Simulation summary

Formula, Space group, Functional, Remark, Result
Mn₂ZnC, P4/nmm, DFT (r2SCAN), -, incompressibility 132 GPa
WCo4Pd5, Cmmm, DFT (r2SCAN), the magnetic order is undecided, "max. atomic moment 2.10 μB; magnetization 0.70 T; magnitude of the spin polarization at the Fermi level 57 %; lowest energy among non-FM spin configurations, referenced to FM 0.0 meV per magnetic atom"